a-In-Zn-O (cation ratio In:Zn = 5:1), In atom (bonded to 5 O; 3.69 Å from the defect) at an O vacancy holding two H (charge 0; as two H on metals; the missing O was bonded to 3 In; nearest metals In at 2.0 Å, In at 2.3 Å, In at 2.5 Å, Zn at 2.9 Å and In at 3.4 Å) | DFT (r2SCAN) (remark: not checked against measurements; a learned potential made the glass; with the core hole its sign may differ) | In 1s binding energy shift without final-state effects, relative to the In average in the defect-free film: -0.25 eV | change in the atom's initial-state In 1s binding energy on introducing the defect: 0.05 eV